First-principles data

HISS gives a (11-20)-oriented surface of CdZn2S2Te in P3m1, no. 156 (t_film = 4.1 Å) (remark: doubtful: it includes the strain energy of another functional's geometry) a specific surface energy of 0.3 J m-2.

rMS-RPBEl predicts that a (010)-oriented surface of CaRhZn in Pnma, no. 62 (t_film = 8.7 Å) (remark: doubtful: it includes the strain energy of another functional's geometry) has a specific surface energy of 0.9 J m-2.

DFT-PBEsol predicts that a (001)-oriented surface of YScAs in P4/nmm, no. 129 (t_film = 15.5 Å) has a specific surface energy of 1.0 J m-2.

hybrid DFT (HSE06) gives a (010)-oriented surface of Hf2NiP in P21/m, no. 11 (t_film = 7.1 Å) (remark: doubtful: it includes the strain energy of another functional's geometry) a specific surface energy of 2.3 J m-2.